Calculated properties

Calculations on LiGaTeS in I212121 with AMSET without the carriers' screening of phonons (r2SCAN's bands fitted to HSE06's, with spin-orbit coupling) yield a POP share of the total electron scattering rate at 600 K (pure crystal) of 95 %, an AMSET n-type PF_best/PF_worst at 600 K and the optimal doping for the best axis of 1.8, an n-type PF_max at 600 K (AMSET, best axis) of 9.4 μW/(cm K²), an electron conductivity σn at 600 K (10¹⁹ electrons/cm³, AMSET) of 39 S/cm and an electron drift mobility μ computed using AMSET at a carrier density of 10¹⁹ cm⁻³ and 600 K of 24 cm2/V·s.

Calculations on As1 Cu1 Na2 in Cmcm with AMSET without the carriers' screening of phonons (r2SCAN's bands fitted to HSE06's, with spin-orbit coupling) yield a POP share of the total electron scattering rate at 600 K (pure crystal) of 96 %, an AMSET n-type PF_best/PF_worst at 600 K and the optimal doping for the best axis of 3.6, an n-type PF_max at 600 K (AMSET, best axis) of 33.7 μW/(cm K²), an electron conductivity σn at 600 K (10¹⁹ electrons/cm³, AMSET) of 59 S/cm and an electron drift mobility μ computed using AMSET at a carrier density of 10¹⁹ cm⁻³ and 600 K of 37 cm2/V·s.

With AMSET without the carriers' screening of phonons (r2SCAN's bands fitted to HSE06's, with spin-orbit coupling), we obtain for Al1 Cu2 In1 S2 Se2 in P1 a POP share of the total electron scattering rate at 600 K (pure crystal) of 95 %, an AMSET n-type PF_best/PF_worst at 600 K and the optimal doping for the best axis of 1.1, an n-type PF_max at 600 K (AMSET, best axis) of 6.3 μW/(cm K²), an electron conductivity σn at 600 K (10¹⁹ electrons/cm³, AMSET) of 170 S/cm and an electron drift mobility μ computed using AMSET at a carrier density of 10¹⁹ cm⁻³ and 600 K of 106 cm2/V·s.

With AMSET without the carriers' screening of phonons (r2SCAN's bands fitted to HSE06's, with spin-orbit coupling), we obtain for Bi2 Ge1 Te4 in R3̄m a POP share of the total electron scattering rate at 600 K (pure crystal) of 94 %, an AMSET n-type PF_best/PF_worst at 600 K and the optimal doping for the best axis of 2.3, an n-type PF_max at 600 K (AMSET, best axis) of 23.3 μW/(cm K²), an electron conductivity σn at 600 K (10¹⁹ electrons/cm³, AMSET) of 221 S/cm and an electron drift mobility μ computed using AMSET at a carrier density of 10¹⁹ cm⁻³ and 600 K of 102 cm2/V·s.

Calculations on In1 Te1 in P6₃/mmc with AMSET without the carriers' screening of phonons (r2SCAN's bands fitted to HSE06's, with spin-orbit coupling) yield a POP share of the total electron scattering rate at 600 K (pure crystal) of 92 %, an AMSET n-type PF_best/PF_worst at 600 K and the optimal doping for the best axis of 1.3, an n-type PF_max at 600 K (AMSET, best axis) of 28.4 μW/(cm K²), an electron conductivity σn at 600 K (10¹⁹ electrons/cm³, AMSET) of 128 S/cm and an electron drift mobility μ computed using AMSET at a carrier density of 10¹⁹ cm⁻³ and 600 K of 80 cm2/V·s.

Calculations on β-NaGaO₂ with AMSET without the carriers' screening of phonons (r2SCAN's bands fitted to HSE06's, with spin-orbit coupling) yield a POP share of the total electron scattering rate at 600 K (pure crystal) of 89 %, an AMSET n-type PF_best/PF_worst at 600 K and the optimal doping for the best axis of 1.0, an n-type PF_max at 600 K (AMSET, best axis) of 1.7 μW/(cm K²), an electron conductivity σn at 600 K (10¹⁹ electrons/cm³, AMSET) of 22 S/cm and an electron drift mobility μ computed using AMSET at a carrier density of 10¹⁹ cm⁻³ and 600 K of 14 cm2/V·s.

Calculations on Al1 Sb1 Te1 Zn1 in R3m (temperature: 600, carriers: electrons, doping: 19) with DFT-r2SCAN yield a POP share of the total electron scattering rate at 600 K (pure crystal) of 82 %, a 1/τ_POP (electrons, pure crystal, 600 K) of 41.8 per ps, an electron conductivity σn at 600 K (10¹⁹ electrons/cm³, AMSET) of 117 S/cm, a CBM deformation potential E_def of 3.5 eV and a high-frequency dielectric constant used as input to AMSET of 9.0.

With AMSET without the carriers' screening of phonons (r2SCAN's bands fitted to HSE06's, with spin-orbit coupling), we obtain for Al2BiAs in I-42d a POP share of the total electron scattering rate at 600 K (pure crystal) of 89 %, an AMSET n-type PF_best/PF_worst at 600 K and the optimal doping for the best axis of 1.7, an n-type PF_max at 600 K (AMSET, best axis) of 42.5 μW/(cm K²), an electron conductivity σn at 600 K (10¹⁹ electrons/cm³, AMSET) of 162 S/cm and an electron drift mobility μ computed using AMSET at a carrier density of 10¹⁹ cm⁻³ and 600 K of 101 cm2/V·s.

Calculations on Cd1 Mg2 S5 Zn2 in I4̄m2 with AMSET without the carriers' screening of phonons (r2SCAN's bands fitted to HSE06's, with spin-orbit coupling) yield a POP share of the total electron scattering rate at 600 K (pure crystal) of 95 %, an AMSET n-type PF_best/PF_worst at 600 K and the optimal doping for the best axis of 1.1, an n-type PF_max at 600 K (AMSET, best axis) of 3.0 μW/(cm K²), an electron conductivity σn at 600 K (10¹⁹ electrons/cm³, AMSET) of 63 S/cm and an electron drift mobility μ computed using AMSET at a carrier density of 10¹⁹ cm⁻³ and 600 K of 40 cm2/V·s.

With AMSET without the carriers' screening of phonons (r2SCAN's bands fitted to HSE06's, with spin-orbit coupling), we obtain for Cd2 Se1 Te2 Zn1 in Cmc2₁ a POP share of the total electron scattering rate at 600 K (pure crystal) of 96 %, an AMSET n-type PF_best/PF_worst at 600 K and the optimal doping for the best axis of 1.2, an n-type PF_max at 600 K (AMSET, best axis) of 5.5 μW/(cm K²), an electron conductivity σn at 600 K (10¹⁹ electrons/cm³, AMSET) of 249 S/cm and an electron drift mobility μ computed using AMSET at a carrier density of 10¹⁹ cm⁻³ and 600 K of 156 cm2/V·s.

Calculations on LaHBr2 in P63/mmc with AMSET without the carriers' screening of phonons (r2SCAN's bands fitted to HSE06's, with spin-orbit coupling) yield a POP share of the total electron scattering rate at 600 K (pure crystal) of 100 %, an AMSET n-type PF_best/PF_worst at 600 K and the optimal doping for the best axis of 8.5, an n-type PF_max at 600 K (AMSET, best axis) of 4.0 μW/(cm K²), an electron conductivity σn at 600 K (10¹⁹ electrons/cm³, AMSET) of 6 S/cm and an electron drift mobility μ computed using AMSET at a carrier density of 10¹⁹ cm⁻³ and 600 K of 4 cm2/V·s.

With AMSET without the carriers' screening of phonons (r2SCAN's bands fitted to HSE06's, with spin-orbit coupling), we obtain for ordered Mg₀.₅Cd₀.₅Te in P4̄m2 a POP share of the total electron scattering rate at 600 K (pure crystal) of 97 %, an AMSET n-type PF_best/PF_worst at 600 K and the optimal doping for the best axis of 1.1, an n-type PF_max at 600 K (AMSET, best axis) of 4.0 μW/(cm K²), an electron conductivity σn at 600 K (10¹⁹ electrons/cm³, AMSET) of 135 S/cm and an electron drift mobility μ computed using AMSET at a carrier density of 10¹⁹ cm⁻³ and 600 K of 84 cm2/V·s.